| Formula | Space group | Case | Method | Remark | Formation energy [eV] |
|---|---|---|---|---|---|
| CaBi | P4/mmm | neutral C interstitial, 32-atom cell, Bi-rich | DFT-LDA | doubtful: it includes the strain energy of another functional's geometry | 3.05 |